Simulation summary

As measured, Mg10Si3O14(OH)4 (superhydrous B, Pnnm) has a formation enthalpy of -9328 kJ/mol (298 K, drop-solution calorimetry).
Task: estimate the LDA result for Mg10Si3O14(OH)4 [Pnn2].
Answer: formation energy -2.8 eV/atom